crystal & symmetry & case & functional & remark & result \\
\hline
tetragonal Mg$_2$RuPt$_9$ & No. 123 & $\mathrm{Ir_{Pt}}$ center (site 3 of 4), 1 in every 18 substituted & r²SCAN & - & energy of substitution 0.73 eV \\
orthorhombic TaV$_3$Co$_2$ & No. 42 & - & SOGGA11 & - & average DOS within approximately ±0.4 eV of the Fermi level 1.290 states/eV per atom; formation energy referenced to the I4/mcm phases of Ta$_2$Co and V$_2$Co 18.82 meV/atom \\
tetragonal BaV$_2$P$_2$ & No. 139 & $\mathrm{Mo_{V}}$ center, 1 in every 10 substituted & HSE06 & - & energy of substitution 0.46 eV \\
HfSeH2 & R-3m & - & TASK & - & hole effective mass (harmonic mean over directions) 0.530 m0 \\
hexagonal Mo$_3$Ru$_2$Ni(11$\bar{2}$0) surface & No. 187 & d$_{slab}$ = 6.8 Å & LDA & - & work function Φ 4.19 eV \\
orthorhombic yttrium scandate & No. 62 & $\mathrm{Au_{Sc}}$ center, 1 in every 8 substituted & PBEsol & - & net spin magnetic moment per cell 2 μB; maximum site-projected spin moment 0.850 μB \\
monoclinic Cs$_2$Rh$_2$SeS$_3$ & No. 8 & - & PBEsol & doubtful & electron effective mass m* 0.34 m0 \\
tetragonal LaRhPdSbAs & No. 129 & - & TASK & - & average DOS within approximately ±0.2 eV of the Fermi level 0.380 states/eV per atom \\
orthorhombic PtSi$_2$(010) surface & No. 58 & d$_{slab}$ = 12.0 Å & TM & - & average DOS within approximately ±0.2 eV of the Fermi level 0.443 states/eV per atom \\
tetragonal PrTiGe(100) surface & No. 129 & d$_{slab}$ = 8.0 Å & PBEsol & - & magnetic moment per atom 0.73 μB/atom \\
Ba2CaTaO6 & C2/m & - & r²SCAN & - & unit-cell edge length a 10.40 Å; cell length b 5.999 Å; unit cell dimension c 6.039 Å \\
trigonal ordered InAs$_{0.25}$Sb$_{0.75}$ & No. 156 & - & LDA & - & average DOS within approximately ±0.4 eV of the Fermi level 0.067 states/eV per atom \\
orthorhombic scandium(III) sulfide & No. 70 & $\mathrm{Te_{S}}$ center (site 1 of 2), 1 in every 24 substituted & PBEsol & - & energy of substitution 1.57 eV \\
tetragonal ZrRuPdGa(100) surface & No. 119 & d$_{slab}$ = 4.2 Å & HSE06 & doubtful: it includes the strain energy of another functional's geometry & surface energy 1.74 J/m^2 \\
tetragonal YScRhPt & No. 99 & neutral $\mathrm{Pt_{Rh}}$ center, 32-atom host supercell & BEEF-vdW & - & average DOS within approximately ±0.4 eV of the Fermi level 0.599 states/eV per atom \\
monoclinic Ag$_6$SiGeTe$_8$ & No. 6 & - & PBEsol & - & mean atomic volume 29.6 Å3/atom \\
ZrCoSi3 & Cmmm & (100) surface, 7.6 Å film & PBEsol & - & work function Φ 4.57 eV \\
Fe2Co2PtNi & P-3m1 & - & HSE06 & doubtful: it includes the strain energy of another functional's geometry & formation energy -0.39 eV per atom \\
orthorhombic TiRu$_6$Si$_5$ & No. 65 & - & r²SCAN & - & unit-cell edge length a 4.146 Å; cell length b 12.47 Å; unit cell dimension c 5.865 Å; volumetric mass density 8.704 g/cm^3; avg. NN distance r$_{NN}$ 2.517 Å; min. internuclear distance 2.501 Å \\
tetragonal Ta$_2$TiC$_2$Si & No. 107 & neutral $\mathrm{V_{Si}}$ center, 30-atom host supercell & r2SCAN+SOC & - & average DOS within approximately ±0.4 eV of the Fermi level 0.368 states/eV per atom \\
Ir7Co & Fm-3m & Al substituting for Co, 1 in 4 & HSE06 & - & energy of substitution -1.87 eV \\
monoclinic In$_2$Al$_3$P$_2$As$_3$(100) surface & No. 5 & d$_{slab}$ = 13.6 Å & r²SCAN & - & E$_{vac}$ − E$_{VBM}$ 4.88 eV \\
Pd2Ni & Immm & (001) surface, 12.2 Å film & SOGGA & - & magnetic moment per atom 0.54 μB/atom \\
tetragonal Sr$_2$Sc$_2$Bi$_2$S & No. 139 & neutral $\mathrm{Sr_{Bi}}$ center, 35-atom supercell, referenced to the pure elements & OFR2 & doubtful: it includes the strain energy of another functional's geometry & ΔE$_f$ 4.30 eV \\
monoclinic Ga$_4$N$_2$PAs & No. 8 & neutral $\mathrm{N_{P}}$ center, 32-atom supercell, referenced to the pure elements & r²SCAN & - & ΔE$_f$ -0.04 eV \\
orthorhombic Rh$_5$Ge$_2$Si & No. 55 & $\mathrm{Ga_{Si}}$ center, 1 in every 4 substituted & r²SCAN & - & average DOS within approximately ±0.4 eV of the Fermi level 0.508 states/eV per atom \\
tetragonal CaCo$_2$Sn$_2$(101) surface & No. 139 & d$_{slab}$ = 3.9 Å & WC & - & magnetic moment per atom 0.43 μB/atom \\
In2Ag2STeSe2 & C2 & - & HSE06 & - & mean interatomic distance between tellurium and its 4 nearest neighbouring atoms 2.790 Å; mean interatomic distance between selenium and its 4 nearest neighbouring atoms 2.655 Å \\
trigonal ordered Hf$_{0.5}$Ti$_{0.5}$N & No. 164 & $\mathrm{Ta_{Hf}}$ center (site 2 of 2), 11.1% Ta substitution & r²SCAN & - & unit-cell edge length a 3.101 Å; unit cell dimension c 15.14 Å; ⟨d⟩ from the doped site to its 6 NNs 2.258 Å; ΔV$_{atom}$/V$_{atom}$ -0.398 % \\
orthorhombic ZnIn$_2$Se$_2$S$_2$ & No. 35 & - & PBEsol & - & computed bandgap 0.97 eV \\
MgGa3 & Pm-3m & neutral Ga vacancy, 32-atom cell, Ga-rich & r²SCAN & - & ΔE$_f$ 0.23 eV \\
tetragonal Hf$_2$TaNi(110) surface & No. 123 & d$_{slab}$ = 6.6 Å & HSE06 & doubtful: it includes the strain energy of another functional's geometry & surface energy 1.95 J/m^2 \\